DFT results

Mo(110), with half a layer of O in threefold hollows (2×1), then modified (added Cl: 3.6 per nm²), recoil ejection of Cl from the surface, kick along the outward normal to the Cl atom, which has 3 Cl-Mo bonds to the surface and is outermost, 1.12 nm² cell at 0 K, one trajectory after a recoil of 4.289 eV; r²SCAN molecular dynamics; normal translational energy En of Cl at time 10.69 fs: 3.61 eV; normal translational energy En of Cl at time 23.83 fs: 2.47 eV; normal translational energy En of Cl at time 40.06 fs: 1.54 eV; normal translational energy En of Cl at time 58.06 fs: 1.00 eV; normal translational energy En of Cl at time 82.06 fs: 0.71 eV